Within rev-vdW-DF2, SiHCl3(ads) on TaSi2(10-12) with Si termination and a precoverage of 7.9 Si/nm² (supercell area of 1.53 nm²) is found to have a Cl-Si bond length within the adsorbate of 2.05 Å and a Si-H bond length within the adsorbate of 1.48 Å.